Relaxed structures from a DFT study of Na on Al's site in GaAlAs2 (P-4m2)

They can include metastable forms and reference structures, such as a clean host or a free molecule. Learned potentials proposed many of the starting structures, and made any amorphous part.

A periodic cell (Al11As24Ga12Na, atomic moments summing to 1.1 μB), relaxed in r2SCAN:
48
Lattice="-4.0142 -8.0284 -5.6691 4.0142 -8.0284 5.6691 -8.0284 4.0142 5.6691" pbc="T T T"
Al -5.993 -6.07 -2.918
Al -2.012 -10.026 -2.801
As -6.004 -4.065 -1.482
As -2.047 -12.063 -1.434
As -6.037 -8.029 -1.42
As -2.025 -8.123 -1.312
As -2.019 -3.875 -1.266
Ga -8.038 -4.128 -0.097
Ga -0.073 -12.116 0.012
Ga -4.038 -8.061 0.019
Ga -0.038 -8.078 0.042
Ga -4.051 -4.021 0.021
Ga -0.004 -3.978 0.048
As -7.576 -2.039 1.065
As 0.018 -14.078 1.412
As -4.057 -10.074 1.437
As -0.017 -10.098 1.432
As -8.049 -6.046 1.431
As -4.04 -6.038 1.429
As -0.001 -6.025 1.41
As -3.98 -1.996 1.432
As 0.015 -1.97 1.454
Na -9.678 -1.963 2.742
Al -6.054 -10.064 2.838
Al -2.031 -10.059 2.816
Al 1.975 -10.061 2.836
Al -6.039 -6.04 2.837
Al -2.006 -5.997 2.797
Al 1.983 -6.03 2.823
Al -5.95 -2.024 2.881
Al -1.981 -2.008 2.857
As -6.073 -12.078 4.232
As -6.08 -8.053 4.238
As -1.992 -8.016 4.176
As 1.982 -8.04 4.229
As -2.036 -4.025 4.246
As -6.063 -4.044 4.261
As -6.052 -0.003 4.254
Ga -4.022 -7.978 5.564
Ga -0.019 -8.033 5.65
Ga 3.96 -8.006 5.675
Ga -4.045 -4.034 5.668
Ga -0.03 -4.035 5.665
Ga -4.029 -0.02 5.664
As -4.045 -6.052 7.086
As -0.027 -6.041 7.085
As -4.04 -2.027 7.084
Al -2.03 -6.047 8.485

A periodic cell (Al11As24Ga12Na, charge +2), relaxed in r2SCAN with forces of up to 0.11 eV/Å left:
48
Lattice="-4.0142 -8.0284 -5.6691 4.0142 -8.0284 5.6691 -8.0284 4.0142 5.6691" pbc="T T T"
Al -6.048 -6.037 -2.927
Na -1.926 -6.007 -2.597
As -6.027 -8.018 -1.466
As -6.052 -4.03 -1.463
As -2.007 -12.042 -1.391
As -2.016 -8.366 -1.212
As -2.031 -3.662 -1.179
Ga -4.082 -8.052 0.014
Ga -12.019 -4.005 0.006
Ga -8.05 -4.038 -0.034
Ga -4.111 -4.043 0.003
As -7.869 -2.015 1.294
As -0.056 -14.031 1.387
As -4.055 -10.07 1.45
As -7.986 -6.047 1.381
As -4.009 -6.039 1.423
As 0.012 -6.018 1.41
As -3.98 -1.996 1.395
As 0.027 -1.977 1.436
As -0.018 -10.072 1.466
Al -6.063 -10.032 2.846
Al -2.045 -10.019 2.838
Al -9.987 -6.052 2.754
Al -6.016 -6.027 2.829
Al -1.99 -5.999 2.809
Al -6.01 -2.026 2.821
Al -1.984 -2.007 2.821
As -6.038 -12.048 4.242
As -6.033 -8.028 4.247
As -2.007 -8.002 4.223
As -6.017 -4.026 4.241
As -2.01 -4.005 4.226
As -6.013 -0.008 4.227
As 2.015 -7.973 4.291
Ga -4.021 -8.014 5.634
Ga -0.02 -8.02 5.647
Ga -4.01 -4.011 5.648
Ga -4.002 -0.016 5.628
Ga -8.023 -8.021 5.662
Ga -7.993 -4.036 5.693
Ga -0.021 -4.007 5.651
Ga -7.974 0.016 5.684
As -4.019 -6.018 7.07
As -0.067 -6.015 7.077
As -4.018 -2.007 7.067
Al -6.019 -5.955 8.461
Al -2.046 -6.024 8.501
Al -6.008 -1.984 8.47

A periodic cell (Al11As24Ga12Na, charge +1, atomic moments summing to 0.5 μB), relaxed in r2SCAN with forces of up to 0.18 eV/Å left:
48
Lattice="-4.0142 -8.0284 -5.6691 4.0142 -8.0284 5.6691 -8.0284 4.0142 5.6691" pbc="T T T"
Al -6.007 -6.031 -2.919
As -6.018 -4.031 -1.459
As -2.029 -12.065 -1.426
As -6.032 -8.011 -1.436
As -2.003 -8.312 -1.206
As -2.008 -3.735 -1.215
Ga -8.042 -4.061 -0.062
Ga -0.029 -15.993 -0.003
Ga -0.042 -12.098 -0.002
Ga -4.065 -8.049 0.027
Ga -4.067 -3.985 0.023
Ga 0.032 -3.958 0.047
As -7.756 -2.016 1.216
As 0.004 -14.046 1.422
As -4.045 -10.076 1.436
As -0.011 -10.092 1.44
As -8.026 -6.032 1.407
As -4.029 -6.016 1.412
As -0.006 -6.01 1.408
As -4.005 -1.963 1.445
As 0.012 -1.935 1.447
Al -6.05 -10.043 2.833
Al -2.026 -10.036 2.825
Al -10.021 -6.042 2.806
Al -6.032 -6.03 2.828
Al -2.013 -6.005 2.806
Al -1.988 -1.996 2.847
Al -5.995 -2 2.871
Na -9.853 -2.011 3.008
As -6.058 -12.048 4.236
As -6.062 -8.036 4.233
As -2.015 -8.013 4.205
As 1.987 -8.008 4.246
As -6.029 -4.029 4.247
As -2.022 -4.015 4.226
As -6.037 0.024 4.254
Ga -4.034 -7.998 5.608
Ga -0.027 -8.015 5.647
Ga -0.025 -4.028 5.649
Ga -7.993 -4.043 5.712
Ga -4.017 -4.019 5.654
Ga -4.016 -0.004 5.652
As -4.028 -6.024 7.072
As -0.032 -6.022 7.085
As -4.025 -2.013 7.069
Al -6.027 -5.997 8.466
Al -2.031 -6.016 8.486
Al -6.029 -2.005 8.466

A periodic cell (Al11As24Ga12Na, charge -2), relaxed in HSE06:
48
Lattice="-4.0142 -8.0284 -5.6691 4.0142 -8.0284 5.6691 -8.0284 4.0142 5.6691" pbc="T T T"
Al -6.025 -6.037 -2.904
Al -1.992 -10.011 -2.777
As -2.042 -12.055 -1.467
As -5.978 -4.051 -1.458
As -6.007 -8.008 -1.406
As -2.003 -8.149 -1.301
As -1.982 -3.898 -1.313
Ga -0.061 -12.082 -0.018
Ga -3.989 -8.07 0.038
Ga -0.021 -8.082 0.035
Ga -8.031 -8.005 -0.003
Ga -7.966 -3.99 -0.026
Ga -3.978 -3.961 0.018
Ga -0.013 -3.934 0.041
As -0.119 -14.067 1.318
As -7.886 -2.002 1.315
As 0.016 -10.089 1.439
As -8.025 -6.002 1.428
As -4.011 -6.012 1.421
As 0.013 -6.006 1.392
As -4.046 -10.068 1.468
As -3.982 -1.972 1.467
As 0.042 -1.948 1.464
Al -1.997 -10.056 2.832
Al -6.013 -6.024 2.837
Al -1.983 -5.999 2.801
Al 1.988 -6.022 2.819
Na -10.025 -2.015 2.833
Al -6.014 -1.984 2.807
Al -6.046 -10.058 2.867
Al 1.992 -10.065 2.878
Al -1.968 -1.977 2.851
As -6.034 -8.031 4.248
As -1.986 -8.006 4.189
As 1.976 -8.026 4.191
As -6.043 -4.005 4.238
As -2.015 -4.006 4.241
As -6.034 -12.062 4.264
As -6.04 0.012 4.255
Ga -3.971 -8.054 5.638
Ga 3.953 -8.01 5.646
Ga -0.003 -8.029 5.659
Ga -4.036 -4.022 5.664
Ga -0.006 -4.02 5.673
As -4.045 -6.037 7.079
As -0.052 -6.028 7.091
As -4.02 -2.004 7.085
Al -2.05 -6.019 8.502

A periodic cell (Al11As24Ga12Na, charge -1, net moment 1 μB), relaxed in HSE06:
48
Lattice="-4.0142 -8.0284 -5.6691 4.0142 -8.0284 5.6691 -8.0284 4.0142 5.6691" pbc="T T T"
Al -6.029 -6.058 -2.916
Na -2.007 -5.809 -2.715
As -2.043 -12.055 -1.472
As -6.014 -4.062 -1.474
As -6.009 -8.023 -1.42
As -2.014 -8.087 -1.345
As -1.994 -3.643 -1.12
Ga -0.058 -12.115 -0.035
Ga -3.993 -8.092 0.019
Ga -0.027 -8.099 0.001
Ga -8.022 -8.021 -0.008
Ga -7.991 -3.995 -0.015
Ga -4.089 -4.008 0.061
As -7.943 -2.009 1.347
As -0.082 -14.073 1.354
As -0.005 -10.109 1.407
As -4.019 -6.051 1.427
As -8.022 -6.014 1.416
As 0.011 -6.049 1.396
As -4.043 -10.084 1.456
As -3.988 -1.979 1.46
As 0.046 -1.949 1.461
Al -2.001 -10.063 2.821
Al -6.026 -6.043 2.842
Al -1.988 -6.009 2.805
Al -6.034 -2.011 2.793
Al -1.971 -1.998 2.846
Al -6.044 -10.064 2.855
Al -10.005 -5.986 2.875
As -6.031 -8.05 4.246
As -1.983 -8.022 4.179
As 1.992 -8.04 4.209
As -6.042 -4.02 4.23
As -2.011 -4.017 4.234
As -6.02 -0.005 4.232
As -6.03 -12.068 4.255
Ga -3.968 -8.085 5.623
Ga -0.009 -8.04 5.648
Ga -4.034 -4.025 5.647
Ga 3.983 -8.01 5.65
Ga -0.005 -4.034 5.665
Ga -7.944 0.033 5.749
As -4.021 -6.053 7.046
As -0.054 -6.044 7.082
As -4.016 -2.017 7.073
Al -6.03 -6.008 8.44
Al -2.047 -6.024 8.497
Al -6.026 -2.012 8.478

A periodic cell (Al11As24Ga12Na, charge +2), relaxed in HSE06:
48
Lattice="-4.0142 -8.0284 -5.6691 4.0142 -8.0284 5.6691 -8.0284 4.0142 5.6691" pbc="T T T"
Al -6.03 -6.064 -2.931
As -6.018 -4.027 -1.469
As -2.04 -12.056 -1.414
As -6.046 -8.021 -1.447
As -2.033 -8.222 -1.261
As -2.027 -3.822 -1.234
Ga -8.085 -4.14 -0.078
Ga -0.036 -16.019 0.021
Ga -0.062 -12.106 0.007
Ga -0.009 -8.051 0.036
Ga -4.085 -8.046 0.013
Ga -4.077 -4.047 0.017
Ga 0.021 -4.004 0.033
As -7.516 -2.056 1.033
As -4.06 -10.073 1.427
As -0.039 -10.1 1.431
As -8.025 -6.075 1.416
As -4.04 -6.044 1.436
As -0.006 -6.028 1.429
As -3.958 -2 1.395
As 0.002 -1.967 1.437
As 0.031 -14.045 1.473
Al -6.059 -10.049 2.832
Al -2.055 -10.03 2.813
Al 1.975 -10.041 2.799
Al -10.029 -6.032 2.801
Al -6.037 -6.046 2.842
Al -2.018 -5.992 2.809
Na -9.636 -1.985 2.778
Al -5.93 -2.049 2.88
Al -1.983 -2.015 2.854
As -6.081 -12.065 4.227
As -6.081 -8.056 4.245
As -1.995 -8.017 4.198
As -2.039 -4.021 4.242
As -6.038 -0.016 4.243
As 1.995 -8.031 4.261
As -6.05 -4.057 4.266
Ga -4.042 -7.98 5.578
Ga -0.019 -8.022 5.646
Ga -0.04 -4.023 5.65
Ga -4.033 -4.028 5.668
Ga -4.019 -0.044 5.65
As -4.04 -6.047 7.083
As -0.053 -6.024 7.084
As -4.036 -2.031 7.084
Al -2.045 -6.049 8.491
Al -6.031 -2.01 8.481

A periodic cell (Al11As24Ga12Na, charge +2), relaxed in HSE06:
48
Lattice="-4.0142 -8.0284 -5.6691 4.0142 -8.0284 5.6691 -8.0284 4.0142 5.6691" pbc="T T T"
Al -6.016 -6.061 -2.904
As -6.03 -4.053 -1.484
As -2.021 -12.072 -1.396
As -6.058 -8.036 -1.439
As -2.069 -8.328 -1.226
As -2.061 -3.735 -1.225
Ga -8.048 -4.126 -0.106
Ga -0.006 -16.04 -0.006
Ga -0.018 -12.1 0.014
Ga -4.121 -8.051 0.038
Ga 0.01 -8.051 0.024
Ga -4.113 -4.03 0.027
As -7.605 -2.031 1.085
As -4.058 -10.082 1.439
As -0.033 -10.087 1.428
As -8.026 -6.052 1.405
As -4.035 -6.036 1.437
As -0.006 -6.019 1.409
As -3.982 -1.986 1.419
As -0.004 -1.981 1.424
As 0.025 -14.08 1.466
Al -6.056 -10.054 2.833
Al -2.039 -10.041 2.815
Al -10.034 -6.085 2.775
Al -6.042 -6.042 2.834
Al -2.004 -6.001 2.801
Al -1.99 -2.021 2.838
Na -9.665 -2.01 2.89
Al -5.941 -2.027 2.872
As -6.061 -12.07 4.225
As -6.066 -8.05 4.239
As -1.994 -8.013 4.189
As -6.046 -4.043 4.249
As -2.027 -4.024 4.239
As -6.039 -0.001 4.237
As 1.999 -8.021 4.264
Ga -4.021 -7.964 5.559
Ga -0.021 -8.024 5.643
Ga -4.03 -4.026 5.658
Ga -0.03 -4.032 5.654
Ga -8.003 0.009 5.679
Ga -4.034 -0.033 5.654
As -4.028 -6.039 7.07
As -0.029 -6.033 7.084
As -4.034 -2.028 7.082
Al -6.041 -5.982 8.441
Al -2.032 -6.041 8.479
Al -6.029 -2.014 8.478

A periodic cell (Al11As24Ga12Na), relaxed in HSE06:
48
Lattice="-4.0142 -8.0284 -5.6691 4.0142 -8.0284 5.6691 -8.0284 4.0142 5.6691" pbc="T T T"
Al -6.026 -6.036 -2.941
Na -2.019 -5.865 -2.541
As -2.031 -12.059 -1.452
As -6.021 -4.053 -1.475
As -6.026 -8.001 -1.436
As -2.009 -8.231 -1.26
As -2.015 -3.597 -1.105
Ga -0.037 -12.117 -0.033
Ga -4.044 -8.066 0.024
Ga 0.016 -8.085 0.023
Ga -7.994 -3.968 -0.02
Ga -4.102 -3.969 0.053
As -0.024 -14.063 1.401
As -0.015 -10.113 1.419
As -8.011 -6.009 1.39
As -4.024 -6.024 1.422
As 0.003 -6.024 1.397
As -8.021 -2.016 1.399
As -4.047 -10.078 1.453
As -4.006 -1.945 1.475
As 0.028 -1.923 1.455
Al -6.054 -10.054 2.847
Al -2.013 -10.047 2.825
Al -9.998 -6.011 2.806
Al -6.034 -6.036 2.837
Al -1.999 -6.007 2.803
Al -6.065 -2.007 2.784
Al -1.982 -1.987 2.845
As -6.023 -12.063 4.248
As -6.03 -8.045 4.243
As -2.006 -8.015 4.192
As 1.991 -8.036 4.235
As -6.04 -4.012 4.223
As -2.018 -4.012 4.224
As -6.033 0.001 4.229
Ga -8.039 -11.994 5.642
Ga -3.99 -8.103 5.638
Ga -0.026 -8.026 5.643
Ga -4.033 -4.022 5.638
Ga -0.016 -4.019 5.649
Ga -4.019 0.008 5.643
Ga -7.962 0.059 5.727
As -4.02 -6.05 7.035
As -0.062 -6.025 7.078
As -4.018 -2.012 7.063
Al -6.021 -6.013 8.423
Al -2.054 -6.02 8.49
Al -6.022 -2.013 8.462

A periodic cell (Al11As24Ga12Na), relaxed in HSE06:
48
Lattice="-4.0142 -8.0284 -5.6691 4.0142 -8.0284 5.6691 -8.0284 4.0142 5.6691" pbc="T T T"
Al -6.041 -6.027 -2.934
Na -2.008 -5.943 -2.519
As -6.038 -8.007 -1.46
As -6.032 -4.04 -1.482
As -2.021 -12.043 -1.443
As -2.017 -8.357 -1.195
As -2.02 -3.598 -1.14
Ga -0.022 -15.999 -0.021
Ga -0.025 -12.111 -0.012
Ga -4.103 -8.048 0.042
Ga -8.007 -3.969 -0.019
Ga -4.117 -3.98 0.048
As -0.033 -14.065 1.412
As -4.044 -10.071 1.444
As -0.015 -10.093 1.412
As -8.002 -6.014 1.372
As -4.028 -6.017 1.42
As 0.002 -6.01 1.401
As -8.001 -2.023 1.403
As -3.991 -1.96 1.448
As 0.021 -1.942 1.424
Al -6.054 -10.048 2.85
Al -2.012 -10.032 2.828
Al -10.003 -6.055 2.761
Al -6.038 -6.04 2.84
Al -2.003 -6.012 2.813
Al -6.039 -1.997 2.779
Al -1.978 -2 2.837
As -6.03 -12.053 4.246
As -6.031 -8.041 4.246
As -2.011 -8.014 4.204
As 1.988 -7.997 4.223
As -6.02 -4.007 4.211
As -2.014 -4.014 4.225
As -6.027 0 4.219
Ga -0.02 -8.018 5.644
Ga -4.025 -4.022 5.648
Ga -4.019 -0.002 5.641
Ga -3.998 -8.094 5.656
Ga -7.964 -4.04 5.703
Ga -0.015 -4.02 5.652
Ga -7.952 0.047 5.717
As -4.022 -6.046 7.042
As -0.064 -6.021 7.072
As -4.019 -2.01 7.062
Al -6.024 -5.949 8.427
Al -2.053 -6.01 8.496
Al -6.019 -1.993 8.472

A periodic cell (Al11As24Ga12Na, charge +1, net moment 3 μB), relaxed in HSE06:
48
Lattice="-4.0142 -8.0284 -5.6691 4.0142 -8.0284 5.6691 -8.0284 4.0142 5.6691" pbc="T T T"
Al -6.096 -6.038 -2.799
As -2.046 -12.038 -1.418
As -6.034 -8.026 -1.39
As -5.998 -4.015 -1.432
As -2.028 -8.161 -1.279
As -2.012 -3.871 -1.286
Ga -8.041 -8.028 0.02
Ga -0.001 -8.028 0.045
Ga -8.026 -4.087 -0.047
Ga -4.031 -4.004 0.047
Ga 0.014 -3.989 0.044
Ga -4.048 -8.034 0.056
As -0.304 -14.053 1.213
As -7.676 -2.001 1.175
As -8.029 -6.026 1.441
As -4.024 -6.015 1.449
As -0.001 -6.006 1.439
As -3.995 -1.982 1.448
As -4.041 -10.054 1.452
As -0.017 -10.048 1.455
As -0.003 -1.979 1.463
Na -9.99 -2.001 2.66
Al -6.046 -10.039 2.842
Al -2.033 -10.034 2.841
Al 1.996 -10.04 2.826
Al -10.034 -6.007 2.835
Al -6.024 -6.006 2.848
Al -2.004 -5.989 2.831
Al 2.001 -6.013 2.829
Al -5.961 -1.999 2.908
Al -2.002 -1.993 2.871
As -6.033 -12.051 4.235
As -6.034 -8.026 4.235
As -1.988 -8.008 4.211
As 1.978 -8.025 4.243
As -6.041 -4.02 4.273
As -2.026 -4.005 4.256
As -6.034 0.022 4.272
Ga -8.046 -7.958 5.624
Ga -4.003 -7.954 5.606
Ga -8.04 3.946 5.621
Ga -0.017 -8.028 5.677
Ga -4.027 -4.004 5.68
Ga -0.03 -4.006 5.681
As -4.027 -6.014 7.094
As -0.04 -6.021 7.082
As -4.027 -2.006 7.1
Al -2.028 -6.03 8.503

A periodic cell (Al11As24Ga12Na, charge +1, net moment 1 μB), relaxed in DD-RSH-CAM:
48
Lattice="-4.0142 -8.0284 -5.6691 4.0142 -8.0284 5.6691 -8.0284 4.0142 5.6691" pbc="T T T"
Al -5.982 -6.068 -2.933
As -6.055 -8.028 -1.454
As -6.008 -4.072 -1.514
As -2.034 -12.065 -1.428
As -2.049 -8.28 -1.24
As -2.041 -3.754 -1.211
Ga -8.033 -4.122 -0.121
Ga -0.026 -16.02 -0.006
Ga -0.045 -12.123 0.01
Ga 0.012 -8.06 0.044
Ga -4.112 -8.048 0.037
Ga -4.11 -4.024 0.04
As -7.616 -2.037 1.089
As -4.052 -10.079 1.437
As -0.033 -10.104 1.425
As -8.032 -6.039 1.408
As -4.043 -6.036 1.442
As -0.006 -6.028 1.421
As -3.997 -1.991 1.438
As -0.007 -1.968 1.432
As 0.076 -14.085 1.456
Al -6.052 -10.059 2.832
Al -2.036 -10.05 2.821
Al -10.039 -6.056 2.785
Al -6.049 -6.039 2.84
Al -2.012 -6.005 2.808
Na -9.667 -1.985 2.892
Al -5.963 -2.018 2.887
Al -1.992 -2.02 2.851
As -6.067 -12.075 4.212
As -6.08 -8.053 4.225
As -2.001 -8.024 4.182
As 1.987 -8.033 4.236
As -6.046 -4.04 4.247
As -2.032 -4.027 4.233
As -6.042 0.005 4.238
Ga -4.036 -7.969 5.564
Ga -0.024 -8.031 5.65
Ga -4.032 -4.03 5.667
Ga -0.03 -4.034 5.657
Ga -7.993 0.016 5.714
Ga -4.029 -0.021 5.658
As -4.032 -6.048 7.078
As -0.018 -6.039 7.079
As -4.032 -2.024 7.08
Al -6.047 -6.002 8.449
Al -2.023 -6.042 8.475
Al -6.029 -2.015 8.481

A periodic cell (Al11As24Ga12Na, net moment 2 μB), relaxed in DD-RSH-CAM:
48
Lattice="-4.0142 -8.0284 -5.6691 4.0142 -8.0284 5.6691 -8.0284 4.0142 5.6691" pbc="T T T"
Al -6.043 -6.028 -2.921
Na -1.979 -6.001 -2.553
As -6.034 -8.012 -1.463
As -6.033 -4.035 -1.479
As -2.015 -12.051 -1.44
As -2.009 -8.354 -1.21
As -2.007 -3.666 -1.198
Ga -0.013 -16.006 -0.009
Ga -0.017 -12.099 -0.005
Ga -4.088 -8.051 0.035
Ga -8.013 -3.982 -0.017
Ga -4.092 -3.999 0.024
As -0.041 -14.056 1.422
As -4.04 -10.071 1.443
As -0.018 -10.087 1.423
As -7.999 -6.016 1.386
As -4.013 -6.021 1.423
As 0.006 -6.012 1.409
As -7.956 -2.013 1.387
As -3.974 -1.975 1.431
As 0.024 -1.952 1.427
Al -6.046 -10.045 2.848
Al -2.018 -10.032 2.83
Al -10 -6.066 2.773
Al -6.023 -6.039 2.832
Al -1.995 -6.011 2.815
Al -6.011 -2.005 2.783
Al -1.974 -2.002 2.832
As -6.03 -12.05 4.24
As -6.027 -8.037 4.241
As -2.007 -8.015 4.202
As 1.999 -8.001 4.226
As -6.011 -4.013 4.205
As -2.012 -4.01 4.219
As -6.013 -0.001 4.207
Ga -0.013 -8.021 5.644
Ga -4.013 -0.003 5.644
Ga -3.998 -8.069 5.654
Ga -7.965 -4.038 5.699
Ga -4.018 -4.018 5.65
Ga -0.012 -4.024 5.653
Ga -7.955 0.037 5.701
As -4.022 -6.036 7.057
As -0.055 -6.026 7.08
As -4.013 -2.009 7.073
Al -6.027 -5.958 8.442
Al -2.045 -6.011 8.493
Al -6.014 -1.997 8.476

A periodic cell (Al11As24Ga12Na, charge -1, net moment 1 μB), relaxed in DD-RSH-CAM:
48
Lattice="-4.0142 -8.0284 -5.6691 4.0142 -8.0284 5.6691 -8.0284 4.0142 5.6691" pbc="T T T"
Al -6.029 -6.053 -2.926
Na -2.004 -5.793 -2.653
As -2.04 -12.046 -1.473
As -6.021 -4.064 -1.483
As -6.016 -8.013 -1.428
As -2.016 -8.094 -1.344
As -2.005 -3.616 -1.112
Ga -0.056 -12.115 -0.026
Ga -4.004 -8.088 0.018
Ga -0.028 -8.097 0.009
Ga -7.998 -3.986 -0.016
Ga -4.101 -3.994 0.062
As -0.055 -14.067 1.382
As -0.01 -10.107 1.42
As -8.029 -6.008 1.413
As -4.026 -6.044 1.426
As 0.011 -6.041 1.4
As -7.976 -2.01 1.369
As -4.051 -10.08 1.464
As -3.995 -1.967 1.472
As 0.042 -1.937 1.47
Al -2.009 -10.057 2.827
Al -6.035 -6.038 2.838
Al -1.994 -6 2.799
Al -6.049 -2.008 2.79
Al -1.976 -1.992 2.849
Al -6.053 -10.06 2.859
Al -10.007 -5.981 2.871
As -6.036 -8.042 4.242
As -1.992 -8.011 4.174
As 1.989 -8.031 4.21
As -6.052 -4.016 4.222
As -2.017 -4.013 4.23
As -6.031 -0.005 4.227
As -6.035 -12.067 4.251
Ga -3.976 -8.092 5.627
Ga -0.017 -8.033 5.648
Ga -4.042 -4.023 5.644
Ga 3.983 -7.997 5.656
Ga -0.008 -4.028 5.663
Ga -4.016 0.009 5.656
Ga -7.953 0.047 5.753
As -4.029 -6.055 7.044
As -0.064 -6.037 7.09
As -4.022 -2.014 7.076
Al -6.031 -6 8.444
Al -2.059 -6.022 8.497
Al -6.028 -2.005 8.484

A periodic cell (Al11As24Ga12Na, charge -2), relaxed in DD-RSH-CAM:
48
Lattice="-4.0142 -8.0284 -5.6691 4.0142 -8.0284 5.6691 -8.0284 4.0142 5.6691" pbc="T T T"
Al -6.026 -6.037 -2.904
Al -1.99 -10.01 -2.777
As -2.04 -12.055 -1.473
As -5.979 -4.052 -1.464
As -6.007 -8.007 -1.411
As -2.003 -8.146 -1.308
As -1.983 -3.902 -1.321
Ga -0.061 -12.082 -0.017
Ga -3.989 -8.069 0.037
Ga -0.02 -8.081 0.034
Ga -8.031 -8.005 -0.003
Ga -7.967 -3.991 -0.025
Ga -3.979 -3.961 0.016
Ga -0.013 -3.933 0.04
As -0.116 -14.068 1.326
As -7.887 -2.002 1.323
As 0.015 -10.088 1.444
As -8.025 -6.003 1.433
As -4.011 -6.012 1.424
As 0.013 -6.005 1.394
As -4.047 -10.067 1.474
As -3.981 -1.973 1.473
As 0.043 -1.948 1.47
Al -1.998 -10.056 2.832
Al -6.013 -6.024 2.837
Al -1.983 -5.998 2.8
Al 1.988 -6.022 2.818
Na -10.024 -2.016 2.833
Al -6.013 -1.983 2.808
Al -6.047 -10.058 2.869
Al 1.991 -10.066 2.878
Al -1.967 -1.977 2.852
As -6.034 -8.03 4.244
As -1.987 -8.005 4.184
As 1.976 -8.026 4.185
As -6.042 -4.005 4.233
As -2.014 -4.006 4.237
As -6.034 -12.063 4.261
As -6.04 0.012 4.251
Ga -3.972 -8.053 5.638
Ga 3.952 -8.012 5.646
Ga -0.003 -8.03 5.66
Ga -4.036 -4.022 5.664
Ga -0.005 -4.02 5.673
As -4.047 -6.037 7.084
As -0.054 -6.029 7.097
As -4.019 -2.004 7.089
Al -2.052 -6.019 8.503

A periodic cell (Al11As24Ga12Na, charge -1, net moment 1 μB), relaxed in DD-RSH-CAM:
48
Lattice="-4.0142 -8.0284 -5.6691 4.0142 -8.0284 5.6691 -8.0284 4.0142 5.6691" pbc="T T T"
Al -6.03 -6.058 -2.917
Na -2.006 -5.808 -2.711
As -2.041 -12.053 -1.477
As -6.015 -4.064 -1.48
As -2.013 -8.085 -1.352
As -6.009 -8.022 -1.426
As -1.995 -3.646 -1.128
Ga -0.057 -12.116 -0.033
Ga -3.994 -8.091 0.018
Ga -0.025 -8.098 0.001
Ga -8.023 -8.021 -0.009
Ga -7.992 -3.995 -0.014
Ga -4.089 -4.008 0.059
As -0.077 -14.075 1.364
As -0.006 -10.108 1.411
As -4.019 -6.05 1.432
As -8.021 -6.014 1.42
As 0.011 -6.048 1.399
As -7.947 -2.01 1.357
As -4.043 -10.083 1.46
As -3.988 -1.98 1.467
As 0.047 -1.949 1.466
Al -2.002 -10.063 2.822
Al -6.026 -6.043 2.843
Al -1.988 -6.008 2.804
Al -6.034 -2.011 2.794
Al -1.97 -1.998 2.846
Al -6.045 -10.063 2.855
Al -10.004 -5.984 2.872
As -6.031 -8.05 4.243
As -1.983 -8.021 4.174
As 1.993 -8.038 4.201
As -6.042 -4.02 4.224
As -2.01 -4.017 4.229
As -6.02 -0.005 4.226
As -6.03 -12.068 4.251
Ga -3.968 -8.086 5.624
Ga -0.008 -8.043 5.647
Ga 3.983 -8.011 5.65
Ga -4.033 -4.025 5.646
Ga -0.004 -4.035 5.665
Ga -7.945 0.034 5.747
As -4.023 -6.053 7.05
As -0.056 -6.046 7.087
As -4.016 -2.017 7.077
Al -6.031 -6.011 8.441
Al -2.049 -6.024 8.497
Al -6.026 -2.011 8.478

A periodic cell (Al11As24Ga12Na, charge +2), relaxed in DD-RSH-CAM:
48
Lattice="-4.0142 -8.0284 -5.6691 4.0142 -8.0284 5.6691 -8.0284 4.0142 5.6691" pbc="T T T"
Al -6.03 -6.064 -2.933
As -6.047 -8.02 -1.454
As -6.022 -4.03 -1.478
As -2.038 -12.056 -1.419
As -2.035 -8.216 -1.274
As -2.031 -3.826 -1.245
Ga -8.086 -4.141 -0.078
Ga -0.034 -16.018 0.023
Ga -0.062 -12.108 0.011
Ga -4.086 -8.042 0.01
Ga -0.011 -8.049 0.033
Ga -4.082 -4.048 0.015
Ga 0.02 -4.006 0.03
As -7.509 -2.055 1.038
As -4.06 -10.071 1.431
As -0.041 -10.098 1.436
As -8.025 -6.075 1.423
As -4.041 -6.044 1.443
As -0.006 -6.028 1.434
As -3.954 -2.002 1.402
As 0.004 -1.969 1.441
As 0.041 -14.046 1.49
Al -6.059 -10.049 2.832
Al -2.057 -10.03 2.815
Al 1.974 -10.04 2.8
Al -10.028 -6.032 2.801
Al -6.038 -6.046 2.844
Al -2.017 -5.993 2.809
Na -9.624 -1.983 2.777
Al -5.928 -2.05 2.881
Al -1.979 -2.016 2.854
As -6.083 -12.064 4.222
As -6.084 -8.057 4.24
As -1.998 -8.017 4.195
As -2.039 -4.021 4.237
As -6.038 -0.016 4.237
As 1.996 -8.029 4.257
As -6.05 -4.057 4.261
Ga -4.046 -7.979 5.58
Ga -0.02 -8.024 5.647
Ga -0.039 -4.022 5.648
Ga -4.019 -0.043 5.65
Ga -4.033 -4.029 5.668
As -4.042 -6.047 7.091
As -0.055 -6.023 7.089
As -4.036 -2.032 7.089
Al -2.047 -6.05 8.492
Al -6.031 -2.01 8.481
